With r2SCAN, we obtain for LaCu11Ga (C2/m, no. 12) a resistivity–mean free path product along the worst axis of 20.6 ×10⁻¹⁶ Ω m².